DFT results

1. Hf5Te4 (I4/m), La substituting for Hf (12-fold site), 1 in 15: r2SCAN+SOC density of states within about 0.4 eV of the Fermi energy 0.583 states/eV per atom
2. Y10Ga3Bi3 (P-62m), neutral Ar interstitial, 32-atom cell: hybrid DFT (HSE06) density of states within about 0.4 eV of the Fermi energy 0.510 states/eV per atom
3. Nb6Mo5Al (No. 12): r2SCAN+SOC density of states within about 0.4 eV of the Fermi energy 0.616 states/eV per atom
4. ordered Sn0.4Si0.2Ge0.4 (No. 1), Sn_{i}^× center, supercell of 30 atoms: TM density of states within about 0.4 eV of the Fermi energy 0.185 states/eV per atom
5. YZrZn4 (No. 216): DFT-PBEsol density of states within about 0.4 eV of the Fermi energy 0.947 states/eV per atom
6. TiNbCAs (No. 186): DFT (r2SCAN) density of states within about 0.4 eV of the Fermi energy 0.282 states/eV per atom
7. Mg2Pd5Ag5 (C2/m): DFT-PBEsol density of states within about 0.4 eV of the Fermi energy 0.346 states/eV per atom
8. La3Rh2In3 (P-1), neutral La vacancy (14-fold site), 32-atom cell: mBEEF density of states within about 0.4 eV of the Fermi energy 0.560 states/eV per atom
9. Mg4CuIn (No. 15), Zn_{Mg} center (13-fold site), substituted fraction x = 1/16: DFT-PBEsol density of states within about 0.4 eV of the Fermi energy 0.370 states/eV per atom
10. Zr6NiGe2 (P-62m): DFT (r2SCAN) density of states within about 0.4 eV of the Fermi energy 1.015 states/eV per atom
11. In5Ga2Sn4 (No. 12): hybrid DFT (HSE06) density of states within about 0.4 eV of the Fermi energy 0.415 states/eV per atom
12. TiHf2NbC4 (No. 10), Hf_{Nb}^× center, supercell of 32 atoms: HSE12s density of states within about 0.4 eV of the Fermi energy 0.145 states/eV per atom
13. Nb5S4 (No. 87), Cl_{S} center, substituted fraction x = 1/12: rMS-RPBEl density of states within about 0.4 eV of the Fermi energy 0.489 states/eV per atom
14. HfW3C4 (No. 2), Zr_{W} center (site 2 of 2), substituted fraction x = 1/12: r2SCAN+SOC (remark: doubtful: the cells may differ in a second way, such as a distortion that only some of them made, so their differences needn't come from the stated change) density of states within about 0.4 eV of the Fermi energy 0.278 states/eV per atom
15. Hf2VN2 (No. 12): optB88-vdW density of states within about 0.4 eV of the Fermi energy 0.440 states/eV per atom
16. V5S8 (No. 12), Ga_{S} center (site 2 of 3), Ga doping level: 12.5%: DFT (LDA) density of states within about 0.4 eV of the Fermi energy 0.653 states/eV per atom, electron spin polarization in an energy window around E_F 11.08 %, M_tot per cell 1.618 Bohr magnetons, maximum local spin moment 1.441 Bohr magnetons